DFT results

compound & space group & theory & remark & result \\
\hline
LiRuPb2O6 & R3 & MACE-MPA-0 (machine-learned potential) & doubtful: it relaxed to a cell whose proportions differ from the given one's by over 8% & C44 23.01 GPa; polycrystalline Poisson's ratio ν (Hill average) 0.229; longitudinal acoustic velocity (polycrystalline average) 3.139 km s⁻¹; transverse wave speed c$_T$ in a polycrystalline solid 1.860 km s⁻¹; Debye temperature from elastic constants 254.0 K \\
SnSeS & P-4m2 & rev-vdW-DF2 & - & C44 11.77 GPa; polycrystalline Poisson's ratio ν (Hill average) 0.302 \\
Y$_3$PdNiCuAl$_3$ & P$\bar{6}$ & SevenNet-0 (machine-learned potential) & - & C44 22.24 GPa; polycrystalline Poisson's ratio ν (Hill average) 0.410; longitudinal acoustic velocity (polycrystalline average) 4.465 km s⁻¹; transverse wave speed c$_T$ in a polycrystalline solid 1.744 km s⁻¹; Debye temperature from elastic constants 219.2 K \\
sodium gold telluride (NaAuTe) & P6$_3$/mmc & PET-MAD-S 1.6 (machine-learned potential) & - & C44 5.16 GPa; polycrystalline Poisson's ratio ν (Hill average) 0.352; longitudinal acoustic velocity (polycrystalline average) 2.641 km s⁻¹; transverse wave speed c$_T$ in a polycrystalline solid 1.261 km s⁻¹; Debye temperature from elastic constants 141.1 K \\
Ta-Pt-Pd compound Ta$_4$Pt$_5$Pd & P4/mmm & PET-MAD-S 1.6 (machine-learned potential) & - & C44 111.6 GPa; polycrystalline Poisson's ratio ν (Hill average) 0.304; longitudinal acoustic velocity (polycrystalline average) 4.331 km s⁻¹; transverse wave speed c$_T$ in a polycrystalline solid 2.297 km s⁻¹; Debye temperature from elastic constants 303.6 K \\
Si$_3$C$_2$Sn & P3m1 & MACE-MPA-0 (machine-learned potential) & - & C44 41.49 GPa; polycrystalline Poisson's ratio ν (Hill average) 0.320; empirically predicted hardness H$_V$ 6.843 GPa; longitudinal acoustic velocity (polycrystalline average) 6.527 km s⁻¹; transverse wave speed c$_T$ in a polycrystalline solid 3.359 km s⁻¹; Debye temperature from elastic constants 447.8 K \\
Ru-Co compound Ru$_4$Co$_5$ & I4/mmm & SevenNet-l3i5 (machine-learned potential) & doubtful: it relaxed to a cell whose proportions differ from the given one's by over 8% & C44 170.6 GPa; polycrystalline Poisson's ratio ν (Hill average) 0.360; longitudinal acoustic velocity (polycrystalline average) 5.540 km s⁻¹; transverse wave speed c$_T$ in a polycrystalline solid 2.589 km s⁻¹; Debye temperature from elastic constants 378.2 K \\
InAl$_5$As$_3$Bi$_3$ & P3m1 & MACE-MPA-0 (machine-learned potential) & - & C44 17.44 GPa; polycrystalline Poisson's ratio ν (Hill average) 0.330; longitudinal acoustic velocity (polycrystalline average) 3.793 km s⁻¹; transverse wave speed c$_T$ in a polycrystalline solid 1.910 km s⁻¹; Debye temperature from elastic constants 207.1 K \\
AlGeSb & P-3m1 & PET-MAD-S 1.6 (machine-learned potential) & - & C44 24.12 GPa; polycrystalline Poisson's ratio ν (Hill average) 0.279; empirically predicted hardness H$_V$ 4.191 GPa; longitudinal acoustic velocity (polycrystalline average) 4.543 km s⁻¹; transverse wave speed c$_T$ in a polycrystalline solid 2.514 km s⁻¹; Debye temperature from elastic constants 274.9 K \\
Co-Ni-Al compound CoNiAl & P3m1 & PET-OMat-S (machine-learned potential) & - & C44 72.80 GPa; polycrystalline Poisson's ratio ν (Hill average) 0.302; longitudinal acoustic velocity (polycrystalline average) 5.983 km s⁻¹; transverse wave speed c$_T$ in a polycrystalline solid 3.185 km s⁻¹; Debye temperature from elastic constants 461.1 K \\
Sr-Au-Ga compound SrAuGa$_6$ & P4/mmm & MACE-MPA-0 (machine-learned potential) & - & C44 30.47 GPa; polycrystalline Poisson's ratio ν (Hill average) 0.316; longitudinal acoustic velocity (polycrystalline average) 3.584 km s⁻¹; transverse wave speed c$_T$ in a polycrystalline solid 1.860 km s⁻¹; Debye temperature from elastic constants 224.4 K \\
Ag-Pd-Sn compound Ag$_2$PdSn & P3m1 & PET-OMat-S (machine-learned potential) & - & C44 20.41 GPa; polycrystalline Poisson's ratio ν (Hill average) 0.409; longitudinal acoustic velocity (polycrystalline average) 3.184 km s⁻¹; transverse wave speed c$_T$ in a polycrystalline solid 1.246 km s⁻¹; Debye temperature from elastic constants 157.0 K \\
silver hafnium chloride (Ag$_2$HfCl$_6$) & R$\bar{3}$ & PET-MAD-S 1.6+D3(BJ) (machine-learned potential) & - & C44 7.37 GPa; polycrystalline Poisson's ratio ν (Hill average) 0.341; longitudinal acoustic velocity (polycrystalline average) 2.579 km s⁻¹; transverse wave speed c$_T$ in a polycrystalline solid 1.268 km s⁻¹; Debye temperature from elastic constants 146.5 K \\
Fe-Pt-Cd compound FePt$_6$Cd & P4/mmm & SevenNet-l3i5 (machine-learned potential) & - & C44 93.49 GPa; polycrystalline Poisson's ratio ν (Hill average) 0.361; longitudinal acoustic velocity (polycrystalline average) 4.425 km s⁻¹; transverse wave speed c$_T$ in a polycrystalline solid 2.066 km s⁻¹; Debye temperature from elastic constants 276.9 K \\
sodium scandium gallium nitride (Na$_3$Sc$_3$Ga$_2$N$_6$) & P$\bar{6}$ & SevenNet-l3i5 (machine-learned potential) & - & C44 47.68 GPa; polycrystalline Poisson's ratio ν (Hill average) 0.271; longitudinal acoustic velocity (polycrystalline average) 6.125 km s⁻¹; transverse wave speed c$_T$ in a polycrystalline solid 3.432 km s⁻¹; Debye temperature from elastic constants 474.1 K \\
magnesium cadmium telluride (Mg$_2$Cd$_3$Te$_5$) & I$\bar{4}$m2 & CHGNet 0.3.0 (machine-learned potential) & - & C44 4.50 GPa; polycrystalline Poisson's ratio ν (Hill average) 0.453; longitudinal acoustic velocity (polycrystalline average) 2.942 km s⁻¹; transverse wave speed c$_T$ in a polycrystalline solid 0.866 km s⁻¹; Debye temperature from elastic constants 89.49 K \\